DFT results

| crystal | symmetry | case | theory | remark | result |
|---|---|---|---|---|---|
| Zn₅Se₂Te₃ | I4̄m2, No. 119 | - | PET-OMAD-S (machine-learned potential) | - | mean atomic volume 25.7 Å^3/atom |
| cotunnite-type stannous chloride | Pnma, No. 62 | +4.5% equibiaxial strain in (100), other strain components zero | rev-vdW-DF2 | - | mean nearest-neighbour (NN) spacing 2.711 Å; shortest Sn–neighbor distance in the first coordination shell 2.652 Å; maximum first-shell bond length around tin 3.505 Å |
| Al₅NP₄ | R3m, No. 160 | - | DFT-PBE | - | formation energy -0.58 eV/atom |
| SnGeSb₄S₈ | - | two-dimensional (2D) nanosheet | DFT-PBEsol | - | conduction-band effective mass 0.15 mₑ |
| Zn₆SSe₃Te₂ | P3m1, No. 156 | - | DFT-PBE | - | compression modulus 52 GPa |
| AlBNAs | R3m, No. 160 | (0001)-plane biaxial strain: -2.25% | DFT-PBE | - | E_strain 15.80 meV/atom; average of the two in-plane principal stresses (tension taken as positive) -9.308 GPa |
| Ca₂SbTaO₆ | I4/m, No. 87 | - | PET-OMat-S (machine-learned potential) | without LO-TO splitting | highest optical phonon frequency at Γ 763 cm⁻¹ |
| Mo₄S₇Se | P3m1, No. 156 | (0001)-plane biaxial strain: -1.5% | GFN1-xTB (tight binding) | doubtful: it relaxed to a cell whose proportions differ from the given one's by over 8% | E_strain 4.725 meV/atom; average of the two in-plane principal stresses (tension taken as positive) -2.858 GPa |
| In₂HfTaSi₂ | P3̄m1, No. 164 | cell parameters taken from In₂HfZrSi₂ | DFT (LDA) | - | near-Fermi-level density of states (DOS, window half-width ≈ 0.2 eV) 0.636 states/eV per atom |
| Ba₃LaFeO₆ | R3̄c, No. 167 | - | PBE+U | - | net magnetic moment μ 0.46 μ_B/atom |
| Ti2Ru3RhAl2 | P4/mmm | +2% biaxial strain in the (001) plane | DFT-PBE | - | mean atomic volume 14.6 Å^3/atom |
| In₅AlAs₆ | Cm, No. 8 | cell parameters taken from In₅AlSb₆ | PBE0 | - | theoretical minimum direct energy gap 0.299 eV |